Simulation summary

compound & symmetry & functional & result & experiment \\
\hline
beryllium orthosilicate & #111 & DFT (r2SCAN) & ΔH$_f$ -2.86 eV atom⁻¹ & Be2SiO4 (R-3): formation enthalpy -2144.3 kJ/mol (298 K) \\
Ni$_2$InAs & #59 & DFT (r2SCAN) & ΔH$_f$ -0.28 eV atom⁻¹ & - \\
Cu2NiTiO4 & C2/m & r2SCAN+U & magnetization M 0.00 μB/atom & - \\
Ba$_6$CoSc$_2$Ta$_3$O$_{18}$ & #166 & r2SCAN+rVV10 & magnetization M 0.00 μB/atom & - \\